Computed values

When the recoil ejection of WO from the surface of initially adsorbate-free W(110) slab with O added at an areal density of 4.7 nm⁻² (single trajectory, E_recoil = 16.07 eV, whole-group kick of WO (shared ligands counted) outward along the normal, 10 W-W + 1 W-O + 2 O-W anchoring bonds, W depth 1.15 Å below the highest atom, 0.85 nm² cell at 0 K, departing fragment = kicked atoms + attached ligands − anything broken off) is calculated with r2SCAN molecular dynamics, the normal-component kinetic energy of the leaving fragment at 14.51 fs is 13.73 eV, the normal-component kinetic energy of the leaving fragment at 29.15 fs is 11.30 eV, the normal-component kinetic energy of the leaving fragment at 44.85 fs is 9.62 eV, the normal-component kinetic energy of the leaving fragment at 62.08 fs is 7.29 eV, the normal-component kinetic energy of the leaving fragment at 80.08 fs is 5.81 eV and the normal-component kinetic energy of the leaving fragment at 104.08 fs is 3.94 eV.
When the recoil ejection of Cl from the surface of Si(111):H (1 H per top Si) + 2.6 HCl/nm² (kick along the outward normal to the Cl atom, which has 1 Cl-Si bond to the surface and is outermost, 1.15 nm² cell at 0 K, one trajectory after a recoil of 3.997 eV, the departing fragment being the kicked atoms with any ligands that hung on them, less any that have broken away) is calculated with r2SCAN molecular dynamics, the normal-component kinetic energy of the leaving fragment at 281.07 fs is 0.28 eV.
We ran r2SCAN molecular dynamics on the recoil ejection of MoS from the surface of initially adsorbate-free Mo(110) slab with S added at an areal density of 1.2 nm⁻² (MoS with its shared ligands kicked outward normal to the surface, its Mo bonded to 10 surface Mo atoms and its S atoms making 3 bonds to surface Mo, Mo 1.66 Å under the uppermost atom, 0.84 nm², 0 K, one run at 10.77 eV recoil, fragment being the kicked atoms carrying any ligands that held on, minus any that split away) and found that its normal-component kinetic energy of the leaving fragment at 14.31 fs is 8.92 eV, its normal-component kinetic energy of the leaving fragment at 28.76 fs is 6.41 eV, its normal-component kinetic energy of the leaving fragment at 47.12 fs is 4.17 eV, its normal-component kinetic energy of the leaving fragment at 69.28 fs is 2.51 eV, its normal-component kinetic energy of the leaving fragment at 101.69 fs is 0.65 eV and its normal-component kinetic energy of the leaving fragment at 169.54 fs is 0.74 eV.
We ran r2SCAN molecular dynamics on the recoil ejection of Ga(OH) from the surface of amorphous InGaZnO4 bearing OH, in a rearranged configuration (one trajectory at 0 K in a 1.16 nm² cell, Ga(OH) recoiling as a unit along the outward normal with 16.61 eV, with 3 Ga-O bonds to the surface and Ga 2.48 Å under the highest atom, departing fragment: kicked atoms with clinging ligands, less any broken away) (remark: may be off, as the trajectory didn't conserve energy well; a learned potential made the glass) and found that its normal-component kinetic energy of the leaving fragment at 82.23 fs is 3.78 eV, its normal-component kinetic energy of the leaving fragment at 100.23 fs is 2.92 eV, its normal-component kinetic energy of the leaving fragment at 121.23 fs is 2.52 eV, its normal-component kinetic energy of the leaving fragment at 143.43 fs is 1.71 eV, its normal-component kinetic energy of the leaving fragment at 172.35 fs is 1.01 eV and its normal-component kinetic energy of the leaving fragment at 205.35 fs is 0.66 eV.
When the recoil ejection of HfF from the surface of hydroxylated monoclinic HfO2(-111), with 2.3 terminal OH and 2.3 bridging OH per nm², then modified (OH replaced by F: 4.6 per nm²) (kick along the outward normal to the group HfF as a whole with ligands that it shared with its neighbours, which has 5 Hf-O, 1 Hf-F and 1 F-Hf bonds to the surface and whose Hf lies 1.19 Å below the highest atom, 1.31 nm² cell at 0 K, one trajectory after a recoil of 19.54 eV, the departing fragment being the kicked atoms with any ligands that hung on them, less any that have broken away) is calculated with r2SCAN molecular dynamics (remark: may be off, as the trajectory didn't conserve energy well), the normal-component kinetic energy of the leaving fragment at 147.75 fs is 1.04 eV, the normal-component kinetic energy of the leaving fragment at 201.37 fs is 0.84 eV and the normal-component kinetic energy of the leaving fragment at 270 fs is 0.41 eV.